{"compound": "C4H8BNaO4", "space_group": "C2/c", "method": "r²SCAN+rVV10", "valence-band hole effective mass at an angle of 2° to the reciprocal axis a* [m0]": 1.9, "mh* (2° from c) [m0]": 4.9, "hole mass along the b-axis [m0]": 21}
{"compound": "K3GeTe3", "space_group": "C2/c", "method": "r²SCAN+rVV10", "number of electrons in occupied 3p states per K atom": 6.0, "K 3p-band center vs. VBM (occupied states) [eV]": -13.81, "number of electrons in occupied 4s states per Ge atom": 1.4, "Ge 4s-band center vs. VBM (occupied states) [eV]": -8.72, "number of electrons in occupied 4p states per Ge atom": 2.5, "number of electrons in occupied 5s states per Te atom": 1.8}
{"compound": "tetragonal LaRh2In", "space_group": "P4/mmm", "method": "r2SCAN meta-GGA", "EFG Vzz (In) [×10²¹ V/m²]": 3.52, "quadrupole asymmetry parameter for indium": 0.00, "magnitude of the In quadrupole coupling constant [MHz]": 65.7, "highest In NQR frequency [MHz]": 10.9}
{"compound": "triclinic C40H24F4N2O8Ru2", "space_group": "P-1", "method": "r²SCAN+rVV10", "cell volume per atom [Å³ per atom]": 11.8}